Simulation summary

1. one Zr atom on free-standing monolayer 1H-TaS2 with two S vacancies, one in each face and as close as they can be: r2SCAN+rVV10 on rev-vdW-DF2 geometries (remark: not checked against measurements; noisy, as this method makes the sheet falsely magnetic) barrier to pass through the sheet from where it lands 2.67 eV